First-principles data

Task: estimate the optB88-vdW//r2SCAN+rVV10 result for the reaction O-H* + HfCp(NMe2)3 → O-Hf(C5H5)(NMe2)2* + HNMe2 (with further changes of bonds; HfCp(NMe2)3 = (cyclopentadienyl)tris(dimethylamido)hafnium) on TiN(111), with a full layer of O in the places of the next N, and H on one O in three (0.93 nm² cell) (remark: not checked against measurements; other bonds change too).
Answer: reaction energy (from the separated reactants to the separated products) -3.39 eV

Q: What does r2SCAN+rVV10 give for Sc-doped monoclinic ZrO2 (P21/c) with Sc on 6.25% of cation sites and charge-compensating vacancies on 1.56% of O sites (clamped to the polar phase's (001) plane at -1% biaxial strain, in its own lowest orientation, one quasi-random Zr30Sc2O63 cell)?
A: The effective coordination number of Sc is 6.2, the mean bond length of Sc is 2.118 Å, the effective coordination number of Zr is 6.6, the mean bond length of Zr is 2.128 Å, the effective coordination number of O is 3.4 and the mean bond length of O is 2.128 Å.

Task: estimate the HSE06 ΔSCF result for an O atom (bonded to 2 Si at 1.63 to 1.66 Å with an angle of 130°; 3.4 Å from the defect's centre; 0.8 Å into the amorphous SiO2 from the interface) at a Si dangling bond (backed by three Si) (charge 0; spin moment 1 μB; 0.9 Å into the Si from the interface) in a stack of SiO2 on Si(001) (model 3) (remark: atoms' shifts narrowly missed their lab check; one small model of the interface; the mean of any spin-split line).
Answer: core-level O 1s binding-energy shift (relative to the same atom without the defect) 0.00 eV

Task: estimate the transition-state theory on r2SCAN+rVV10 result for MoO2Cl2 adsorbed on a full inhibitor layer of acetylacetone (enol) (bound by Hacac → C5H7O2* + H*; 2.6 per nm²) on bare (001) face of TiSi2 in the C54 structure (Strukturbericht notation) (1.57 nm² cell) (remark: not checked against measurements; the adsorbed precursor is ionized, so this holds only at about one per cell; the slab has a lower form; with estimated vibrations).
Answer: Arrhenius activation energy of molecular desorption (400 °C) 0.92 eV, log10 of the prefactor of molecular desorption in s⁻¹ (400 °C) 16.4, log10 of the rate constant of molecular desorption in s⁻¹ (250 °C) 7.6, log10 of the rate constant of molecular desorption in s⁻¹ (400 °C) 9.6 and log10 of the rate constant of molecular desorption in s⁻¹ (550 °C) 10.8